[HSE06] 4H-carborundum, nearest-neighbor N_i–Ti_Si pair, 4H polytype, charge 0, spin 1/2, on the quasi-cubic site of Si, about Cs symmetry, nucleus: C with 1 N at 1.34 Å, 2 Si at 1.85 Å and 1 Ti at 2.05 Å, 1.34 Å from the atom with the most spin: ¹³C Fermi contact term a = -16.0 MHz, b(¹³C) (where A∥ = a + 2b) = 16.0 MHz, integrated spin magnetization in the atom's Voronoi volume = 0.144 electrons, p contribution to the site's PAW-sphere spin magnetisation = 0.074 electrons